DFT results

When the reaction Hf(MeCp)2Me(OMe) → Hf(MeCp)2(OMe)* + Me* (Hf(MeCp)2Me(OMe) = methoxo(methyl)bis(methylcyclopentadienyl)hafnium) on bare (001) face of TiSi<sub>2</sub> in the C54 structure (Strukturbericht notation) (supercell area of 1.57 nm²) is calculated with optB88-vdW//r2SCAN+rVV10 (remark: not checked against measurements; its electronic state is in doubt; other bonds change too; the slab has a lower form), the ΔE<sub>rxn</sub> (separated reactants → adsorbed products) is -2.58 eV. When the reaction CoCp2 → Co(C5H5)* + C5H5* (CoCp2 = bis(cyclopentadienyl)cobalt) on clean Mo(110) (supercell area of 1.12 nm²) is calculated with optB88-vdW//r2SCAN+rVV10 (remark: not checked against measurements), the ΔE<sub>rxn</sub> (separated reactants → adsorbed products) is -4.77 eV. When the reaction C5H9O2* → C4H9* + CO2 at a full inhibitor layer of pivalic acid (bound by tBuCOOH → C5H9O2* + ½ H2; 3.9 per nm²) on pristine (100) surface of TiN (supercell area of 1.78 nm²) is calculated with r2SCAN+rVV10 (remark: this method missed its lab check on layers' densities and losses), the reaction energy including product desorption is 2.83 eV. We ran optB88-vdW//r2SCAN+rVV10 on the reaction [C6H6N]* + Si(NCO)4 → NCO* + [C6H6N]Si(NCO)3 at a full inhibitor layer of aniline (bound by aniline → C6H6N* + ½ H2; 5.4 per nm²), less one molecule per cell, on clean Cu(111) (supercell area of 1.48 nm²) (remark: not checked against measurements) and found that its ΔE<sub>rxn</sub> (separated reactants → adsorbed products) is -0.84 eV and its ΔE<sub>rxn</sub> (separated reactants → separated products) is -0.05 eV. When the reaction C6H9* + H2O → BuCCH + OH* at a full inhibitor layer of 1-hexyne (bound by BuCCH → C6H9* + ½ H2; 6.3 per nm²) on clean Ru(0001) (supercell area of 1.57 nm²) is calculated with optB88-vdW//r2SCAN+rVV10 (remark: r2SCAN+rVV10 missed its lab check on layers' densities and losses; other bonds change too), the ΔE<sub>rxn</sub> (separated reactants → adsorbed products) is 0.43 eV, the ΔE<sub>rxn</sub> (separated reactants → separated products) is 2.17 eV and the desorption energy E<sub>des</sub> of the gas-phase product is 1.75 eV. We ran optB88-vdW//r2SCAN+rVV10 on the reaction N-H* + Mo(PhEt)2 → N-Mo(PhEt)(PhEt·H)* (Mo(PhEt)2 = bis(ethylbenzene)molybdenum) on amorphous Si<sub>3</sub>N<sub>4</sub> bearing 4.3 fluorine atoms and 4.3 NH groups per square nanometer (supercell area of 1.16 nm²) (remark: not checked against measurements; a structure isn't fully relaxed; its edge-sharing tetrahedra may be unusually reactive; one patch of a glass that a learned potential made; the slab has a lower form) and found that its ΔE<sub>rxn</sub> (separated reactants → adsorbed products) is -0.13 eV. When the reaction O-H* + HfCp(NMe2)3 → O-Hf(NMe2)3* + CpH (HfCp(NMe2)3 = (cyclopentadienyl)tris(dimethylamido)hafnium) on Si(100)-2×1 fully covered by H–Si–Si–OH dimers with the same orientation along the row (supercell area of 1.18 nm²) is calculated with HSE06-D3(BJ)//r2SCAN+rVV10 (remark: not checked against measurements), the ΔE<sub>rxn</sub> (separated reactants → adsorbed products) is -0.70 eV, the ΔE<sub>rxn</sub> (separated reactants → separated products) is -0.79 eV, the overall reaction energy, separated reactants to separated products (annealed surface) is -0.89 eV and the desorption energy E<sub>des</sub> of the gas-phase product is -0.09 eV. We ran HSE06-D3(BJ)//r2SCAN+rVV10 on the reaction MoCl5 → MoCl4* + Cl* at a full inhibitor layer of trimethoxy(propyl)silane (bound by Si(nPr)(OMe)3 + H* → SiC5H13O2* + CH4O; 2.5 per nm²) on a-HfO<sub>2</sub> (6.7 OH/nm²) (supercell area of 1.19 nm²) (remark: not checked against measurements; a product has no bond to the surface, and might desorb; a surface atom is drawn up, over an unknown barrier; one patch of a glass that a learned potential made) and found that its ΔE<sub>rxn</sub> (separated reactants → adsorbed products) is -2.70 eV. We ran r2SCAN+rVV10 on the reaction MoCl5 → MoCl4* + Cl* at a full inhibitor layer of (dimethylamino)trimethylsilane (bound by SiMe3(NMe2) + H* → SiC3H9* + C2H7N; 2.7 per nm²), less one molecule per cell, on amorphous MoO<sub>3</sub> with an OH density of 4.1 nm⁻², as a model of native Mo oxide (supercell area of 1.46 nm²) (remark: not checked against measurements; a surface atom is drawn up, over an unknown barrier; one patch of a glass that a learned potential made) and found that its ΔE<sub>rxn</sub> (separated reactants → adsorbed products) is -0.77 eV. We ran RPBE//r2SCAN+rVV10 on the reaction RuCpEt(CO)2 → Ru(C5H5)(CO)2* + Et* (RuCpEt(CO)2 = dicarbonyl(cyclopentadienyl)(ethyl)ruthenium) on clean Co(0001) (supercell area of 0.84 nm²) (remark: not checked against measurements; a structure isn't fully relaxed) and found that its ΔE<sub>r</sub> for forming the adsorbed products from the non-interacting reactants, with the surface annealed is -0.31 eV. We ran r2SCAN+rVV10 on the reaction C4H7O* → C4H6O + H* at a full inhibitor layer of butanal (bound by butanal → C4H7O* + ½ H2; 5.4 per nm²) on clean Pt(111) (supercell area of 1.67 nm²) (remark: this method missed its lab check on layers' densities and losses; other bonds change too; the reference surface relaxed to a lower form) and found that its reaction energy including product desorption is 2.21 eV and its desorption energy E<sub>des</sub> of the gas-phase product is 1.93 eV. When the reaction [C2H5O]* + Hf(NMe2)4 → NMe2* + [C2H5O]Hf(NMe2)3 (Hf(NMe2)4 = tetrakis(dimethylamido)hafnium) at a full inhibitor layer of ethanol (bound by EtOH + OH* → C2H5O* + H2O; 5.7 per nm²), less one molecule per cell, on wurtzite CoO(0001) with 5.7 bridging OH per nm² (a model of cobalt's native oxide) (1.40 nm² cell) is calculated with rev-vdW-DF2//r2SCAN+rVV10 (remark: not checked against measurements; other bonds change too; this method nearly closes the oxide's gap), the ΔE<sub>rxn</sub> (separated reactants → separated products) is 0.03 eV. We ran optB88-vdW//r2SCAN+rVV10 on the reaction Ru(Et-chd)* + H2 → RuH(Et-chd·H)* on amorphous Ta2O5 with 4.7 OH per nm², carrying the product of Ru(PhEt)(Et-chd) → RuC8H12* + C8H10* (and then C8H10 leaves to the gas) (supercell area of 1.27 nm²) (remark: not checked against measurements; one patch of a glass that a learned potential made; the path runs on past a lower product; the precursor's own reaction is doubtful; the slab has a lower form) and found that its ΔE<sub>rxn</sub> (separated reactants → adsorbed products) is 0.60 eV. We ran optB88-vdW//r2SCAN+rVV10 on the reaction Ge-H* + Hf(NMe2)4 → Ge-Hf(NMe2)3* + HNMe2 (Hf(NMe2)4 = tetrakis(dimethylamido)hafnium) on Ge(100) (2×1) reconstructed surface with every dimer atom capped by one H (supercell area of 1.28 nm²) (remark: not checked against measurements) and found that its ΔE<sub>rxn</sub> (separated reactants → adsorbed products) is -1.04 eV, its ΔE<sub>rxn</sub> (separated reactants → separated products) is -0.60 eV and its desorption energy E<sub>des</sub> of the gas-phase product is 0.44 eV. We ran rev-vdW-DF2//r2SCAN+rVV10 on the reaction HfCp(NMe2)3 → C11H22HfN3* + H* (by C-H scission; HfCp(NMe2)3 = (cyclopentadienyl)tris(dimethylamido)hafnium) on bare W-terminated WC(0001) (supercell area of 0.88 nm²) (remark: not checked against measurements) and found that its ΔE<sub>rxn</sub> (separated reactants → adsorbed products) is -4.55 eV. When the reaction N-H* + MoF6 → N-MoF5* + HF on θ-TaN(0001), with a full layer of NH in the places of the next N (supercell area of 0.89 nm²) is calculated with optB88-vdW//r2SCAN+rVV10 (remark: not checked against measurements; its electronic state is in doubt), the ΔE<sub>rxn</sub> (separated reactants → adsorbed products) is -1.08 eV, the ΔE<sub>rxn</sub> (separated reactants → separated products) is -0.95 eV and the desorption energy E<sub>des</sub> of the gas-phase product is 0.13 eV.